1. K2AgIn3Se6 (space group C2/c): r²SCAN+rVV10 In 5p electron count per atom (filled states) 1.6, Se 4p electron count per atom (filled states) 4.7, Se 4p-band center vs. VBM (occupied states) -1.89 eV